Calculated properties

double perovskite IrLiO6Sm2 | r2SCAN and HSE06 | strongest infrared line 564 cm-1 | strongest infrared line's intensity 753 km/mol | total infrared intensity 8844 km/mol | highest polar longitudinal frequency 711 cm-1
NaTlO2 (space group R-3m) | r2SCAN | strongest infrared line 269 cm-1 | strongest infrared line's intensity 1633 km/mol | total infrared intensity 2042 km/mol | highest polar longitudinal frequency 468 cm-1
CoFeF5 (space group Immm) | r2SCAN+U and HSE06 | strongest infrared line 558 cm-1 | strongest infrared line's intensity 732 km/mol | total infrared intensity 2474 km/mol | highest polar longitudinal frequency 751 cm-1
Ba2ZrSe4 (space group I4/mmm) | r2SCAN+rVV10 and r2SCAN | strongest infrared line 249 cm-1 | strongest infrared line's intensity 1746 km/mol | total infrared intensity 4145 km/mol | highest polar longitudinal frequency 307 cm-1
O10TeV2Zn3 (space group P21/c) | r2SCAN | strongest infrared line 669 cm-1 | strongest infrared line's intensity 1574 km/mol | total infrared intensity 13403 km/mol | highest polar longitudinal frequency 1049 cm-1
BiNO5Sr (space group Cm) | r2SCAN | strongest infrared line 312 cm-1 | strongest infrared line's intensity 1274 km/mol | total infrared intensity 5023 km/mol | highest polar longitudinal frequency 1490 cm-1
chalcopyrite As2BeSi (space group I-42d) | r2SCAN | strongest infrared line 518 cm-1 | strongest infrared line's intensity 330 km/mol | total infrared intensity 878 km/mol | highest polar longitudinal frequency 543 cm-1
Ag2CdS2Se2Sn (space group Fmm2) | r2SCAN+rVV10 and r2SCAN | strongest infrared line 317 cm-1 | strongest infrared line's intensity 353 km/mol | total infrared intensity 1607 km/mol | highest polar longitudinal frequency 337 cm-1
AsFO4Sn (space group Pnma) | r2SCAN | strongest infrared line 877 cm-1 | strongest infrared line's intensity 1115 km/mol | total infrared intensity 3966 km/mol | highest polar longitudinal frequency 984 cm-1
NaNd2OsO6 (space group P21/c) | r2SCAN and HSE06 | strongest infrared line 554 cm-1 | strongest infrared line's intensity 1122 km/mol | total infrared intensity 8395 km/mol | highest polar longitudinal frequency 689 cm-1
AlSb3Sr3 (space group Cmce) | r2SCAN+rVV10 and r2SCAN | strongest infrared line 284 cm-1 | strongest infrared line's intensity 292 km/mol | total infrared intensity 1692 km/mol | highest polar longitudinal frequency 308 cm-1
NiC4O4·4H2O (space group C2/c) | r2SCAN+U+rVV10 and HSE06 | strongest infrared line 3474 cm-1 | strongest infrared line's intensity 3360 km/mol | total infrared intensity 20752 km/mol | highest polar longitudinal frequency 3687 cm-1
Lu2O7Ti2 (space group P21) | r2SCAN | strongest infrared line 258 cm-1 | strongest infrared line's intensity 1563 km/mol | total infrared intensity 14602 km/mol | highest polar longitudinal frequency 854 cm-1
SrHfN2 (space group P4/nmm) | r2SCAN | strongest infrared line 447 cm-1 | strongest infrared line's intensity 3160 km/mol | total infrared intensity 5448 km/mol | highest polar longitudinal frequency 775 cm-1
BBaO5P (space group P3221) | r2SCAN | strongest infrared line 933 cm-1 | strongest infrared line's intensity 1779 km/mol | total infrared intensity 6313 km/mol | highest polar longitudinal frequency 1249 cm-1
Nd2CuO4 (space group Cmce) | r2SCAN and HSE06 | strongest infrared line 244 cm-1 | strongest infrared line's intensity 1609 km/mol | total infrared intensity 5428 km/mol | highest polar longitudinal frequency 736 cm-1